Simulation summary

We ran G0W0@r2SCAN on Ba3Nb16O23 (space group Cmmm) and found that its quasiparticle band narrowing at the Fermi energy (G₀W₀ on top of r²SCAN) is -4 %, its G0W0 occupied bandwidth (r2SCAN starting point) is 8.71 eV and its G0W0 quasiparticle weight at the Fermi level (r2SCAN starting point) is 0.665.

When Sn5S6 (space group C2/m) is calculated with G0W0@r2SCAN, the quasiparticle band narrowing at the Fermi energy (G₀W₀ on top of r²SCAN) is -2 %, the G0W0 occupied bandwidth (r2SCAN starting point) is 8.59 eV and the G0W0 quasiparticle weight at the Fermi level (r2SCAN starting point) is 0.704.